Calculated properties

formula  space group  case  method  remark  result
ZrNbGe  I4/mmm  -  MACE-MPA-0 (machine-learned potential)  -  ΔEf -0.71 eV/atom
ordered PbS₀.₄Se₀.₂Te₀.₄  I4mm  under 1.5 GPa  DFT (PBEsol)  -  volume 28.8 A^3/atom
UCuSb  P6₃/mmc  -  DFT (PBEsol)  doubtful: the cell is unstable against strain in DFT  stiffness matrix element C11 112.2 GPa; stiffness matrix element C12 139.0 GPa; stiffness matrix element C13 78.88 GPa; stiffness matrix element C33 141.4 GPa; stiffness matrix element C44 87.00 GPa
WCoFe6  Fmmm  -  DFT (PBEsol)  doubtful  electronic DOS in a window of about ±0.2 eV centered on the Fermi energy 1.368 states/eV per atom; spin polarisation in the vicinity of the Fermi level -16.15 %; maximum local spin moment 0.962 μB; E_MCA (positive: easy axis, negative: easy plane) 0.017 meV atom⁻¹; magnetocrystalline anisotropy energy density (positive for an easy axis) 0.252 MJ/m³; orbital part of the moment on the most strongly magnetic element 0.032 μB